Simulation summary

D019 Ti₃In (space group #194); PBEsol+DMFT; maximum PM-phase persistent d-shell moment: 0.230 μB; largest instantaneous d-shell magnetic moment: 1.693 μB
orthorhombic Cr₆Rh₅Pt (space group #71); PBEsol+DMFT; maximum PM-phase persistent d-shell moment: 0.936 μB; largest instantaneous d-shell magnetic moment: 2.319 μB; mass enhancement factor: 1.775
beta-Co, (1 1 1) facet, film 8.0 angstroms in thickness; PBEsol+DMFT; maximum PM-phase persistent d-shell moment: 0.916 μB; largest instantaneous d-shell magnetic moment: 1.665 μB; mass enhancement factor: 2.348
Cr2CoGe (space group F-43m); PBEsol+DMFT; maximum PM-phase persistent d-shell moment: 1.017 μB; largest instantaneous d-shell magnetic moment: 2.151 μB
orthorhombic TiRh₆Al₅ (space group #65), (0 1 0) facet, film 6.3 angstroms in thickness; PBEsol+DMFT; maximum PM-phase persistent d-shell moment: 0.096 μB; largest instantaneous d-shell magnetic moment: 1.501 μB; mass enhancement factor: 1.084
cubic CuF₃ (space group #204); PBEsol+DMFT; maximum PM-phase persistent d-shell moment: 1.781 μB; largest instantaneous d-shell magnetic moment: 1.832 μB
cubic LaFe₂ (space group #227); PBEsol+DMFT; maximum PM-phase persistent d-shell moment: 1.441 μB; largest instantaneous d-shell magnetic moment: 2.211 μB
Co2B (space group I4/mcm); PBEsol+DMFT; maximum PM-phase persistent d-shell moment: 0.436 μB; largest instantaneous d-shell magnetic moment: 1.484 μB